DFT results

[HSE06] hexagonal Sr-Au-Ga compound Sr2Au3Ga6 (10-10) [P-62m], 20.3 Å slab: near-Fermi-level density of states (DOS, window half-width ≈ 0.2 eV) = 0.327 states/eV per atom
[PET-OMAD-S+D3(BJ) (machine-learned potential)] InGaSe3 [P21/m]: E_f = -0.41 eV/atom
[HSE06] tetragonal Ge2NbSi4W2 (110) [I4mm], 9.2 Å slab (remark: doubtful: it includes the strain energy of another functional's geometry): E_surf = 2.31 J/m2
[HSE06] orthorhombic Ta-Pt compound Ta5Pt (010) [Cmmm], 20.2 Å slab: electron work function = 4.66 eV
[PET-OMat-S (machine-learned potential)] orthorhombic Ca-Au-Bi compound CaAuBi [Cmc2_1], Mg dopant on an Au site (Mg_Au), on 1 of 8 sublattice sites: ΔE_sub = 0.56 eV
[HISS] 4H-AgI [P6_3mc], freestanding sheet, number of layers: 2: conduction band minimum below the vacuum level = 3.42 eV
[HISS] triclinic ordered Cd0.8Hg0.2Se0.2Te0.8 [P1], Zn dopant on a Cd site (Zn_Cd) (site 4 of 4), on 1 of 12 sublattice sites: theoretical width of the largest electronic gap close to EF = 1.414 eV, theoretical occupied-unoccupied gap = 1.414 eV
[r2SCAN] tetragonal Cl4Cs2O2Ru (100) [I4/mmm], 14.5 Å slab: theoretical energy gap = 1.44 eV
[PBEsol] orthorhombic Ta-Pd compound TaPd2 [Immm], Bi dopant on a Ta site (Bi_Ta), on 1 of 9 sublattice sites: near-Fermi-level density of states (DOS, window half-width ≈ 0.4 eV) = 0.627 states/eV per atom
[r2SCAN] tetragonal Pt-Cu-Ga compound Pt2CuGa [I4/mmm], neutral Ga-on-Cu antisite defect (Ga_Cu), 32-site supercell: near-Fermi-level density of states (DOS, window half-width ≈ 0.4 eV) = 0.234 states/eV per atom
[PBEsol] ZrO2 [Pca21]: E_f = -3.51 eV/atom; vs experiment: ZrO2 (monoclinic, P21/c): formation enthalpy -1094.8 kJ/mol (298 K)
[HSE06] cubic titanium aluminum carbide Ti6Al2C (111) [Fm-3m], 4.7 Å slab: magnetic moment = 0.90 Bohr magnetons per atom